{"compound": "AlNi2Zr", "space_group": "Fm-3m, no. 225", "method": "PET-OMAD-S (machine-learned potential)", "bulk elastic modulus [GPa]": 152}